Calculated properties

Zr₄CP₂N [P3̄m1] by r2SCAN -> shear modulus 124 GPa, Young's modulus 304 GPa, Poisson ratio (ν) 0.23, density 6.06 g/cc, bulk modulus under hydrostatic loading 184 GPa, universal anisotropy index (5G_V/GR + KV/KR − 6) 0.18
VRuRhPt [Pmmm] by r2SCAN -> shear modulus 181 GPa, Young's modulus 450 GPa, Poisson ratio (ν) 0.24, density 13.6 g/cc, bulk modulus under hydrostatic loading 292 GPa, universal anisotropy index (5G_V/GR + KV/KR − 6) 0.41
Mg₈Sn₂Bi [C2/m] by r2SCAN -> shear modulus 17.7 GPa, Young's modulus 45.8 GPa, Poisson ratio (ν) 0.29, density 4.08 g/cc, bulk modulus under hydrostatic loading 36.5 GPa, universal anisotropy index (5G_V/GR + KV/KR − 6) 0.48
YMnSi₂ [P2₁/m] by r2SCAN -> shear modulus 68.9 GPa, Young's modulus 168 GPa, Poisson ratio (ν) 0.22, density 4.77 g/cc, bulk modulus under hydrostatic loading 98.4 GPa, universal anisotropy index (5G_V/GR + KV/KR − 6) 0.32
V₃Rh₂ [I4/mmm] by r2SCAN -> shear modulus 66.9 GPa, Young's modulus 182 GPa, Poisson ratio (ν) 0.36, density 8.82 g/cc, bulk modulus under hydrostatic loading 211 GPa, universal anisotropy index (5G_V/GR + KV/KR − 6) 0.15
Hf5MoZn4 [P4/mmm] by r2SCAN -> shear modulus 60.5 GPa, Young's modulus 157 GPa, Poisson ratio (ν) 0.30, density 11.6 g/cc, bulk modulus under hydrostatic loading 129 GPa, universal anisotropy index (5G_V/GR + KV/KR − 6) 0.58
C₂₀H₁₀F₂N₂O₂ [P1̄] by r2SCAN+rVV10 -> shear modulus 4.9 GPa, Young's modulus 13.1 GPa, Poisson ratio (ν) 0.35, density 1.58 g/cc, bulk modulus under hydrostatic loading 12.5 GPa, universal anisotropy index (5G_V/GR + KV/KR − 6) 5.6
CuAuSb [P4/nmm] by r2SCAN -> shear modulus 23.6 GPa, Young's modulus 65.7 GPa, Poisson ratio (ν) 0.39, density 11.3 g/cc, bulk modulus under hydrostatic loading 102 GPa, universal anisotropy index (5G_V/GR + KV/KR − 6) 0.16
Sr₂HfNbO₆ [P4/mmm] by r2SCAN -> shear modulus 95.0 GPa, Young's modulus 242 GPa, Poisson ratio (ν) 0.28, density 6.63 g/cc, bulk modulus under hydrostatic loading 180 GPa, universal anisotropy index (5G_V/GR + KV/KR − 6) 0.49
Ca2InSnN [P4/mmm] by r2SCAN -> shear modulus 44.6 GPa, Young's modulus 109 GPa, Poisson ratio (ν) 0.22, density 5.00 g/cc, bulk modulus under hydrostatic loading 64.5 GPa, universal anisotropy index (5G_V/GR + KV/KR − 6) 0.40
Dy₃NiGaSe₇ [P6₃] by r2SCAN -> shear modulus 31.2 GPa, Young's modulus 79.2 GPa, Poisson ratio (ν) 0.27, density 6.98 g/cc, bulk modulus under hydrostatic loading 57.6 GPa, universal anisotropy index (5G_V/GR + KV/KR − 6) 0.02
ThBi2 [P4/nmm] by r2SCAN+rVV10 -> shear modulus 32.1 GPa, Young's modulus 83.8 GPa, Poisson ratio (ν) 0.31, density 11.3 g/cc, bulk modulus under hydrostatic loading 71.4 GPa, universal anisotropy index (5G_V/GR + KV/KR − 6) 1.0